{"formula": "low-density amorphous InGaZnO4 (5.53 g/cm³)", "case": "O atom (bonded to 2 In and 1 Ga; 3.64 Å from the defect) at interstitial H (charge +1; as a hydroxyl; nearest metals In at 2.6 Å, In at 2.6 Å, Zn at 2.8 Å, Ga at 3.0 Å and Ga at 3.0 Å)", "xc": "LAK on r²SCAN geometries", "remark": "such values missed their lab check; a learned potential made the glass", "¹⁷O QCC (C_Q) [MHz]": 6.53}